First-principles data

Formula, Case, Theory, Remark, Result
"substrate-free HfO₂ film 8 cation layers thick, cut parallel to the (100) plane of the tetragonal P42/nmc crystal", "indexed on a 3.6 × 3.6 × 5.2 Å cell, with 1 HCl taken up on each face per 37 Å² cell", LDA on r2SCAN+rVV10 geometries, not checked against measurements, "specific surface energy (mean of both faces, relative to the crystal and free HCl at 0 K) 0.61 J/m^2; excess energy over the bulk monoclinic (P21/c) polymorph and free HCl molecules at 0 K 289.3 meV per cation; energy of the parent bulk crystal relative to the bulk monoclinic (P21/c) phase 114.6 meV per cation"
polar o-phase (Pca21) ZrO₂ (100) film with 8 layers of metal ions and vacuum on both sides, "polar axis c, with 2 H2O taken up on each face per 26 Å² cell", HSE06 on r2SCAN+rVV10 geometries, the same calculation in r2SCAN+rVV10 missed its lab check, "specific surface energy (mean of both faces, relative to the crystal and free H2O at 0 K) -0.01 J/m^2; integral adsorption energy per H₂O, starting from the uncovered film (negative for exothermic uptake) -1.119 eV"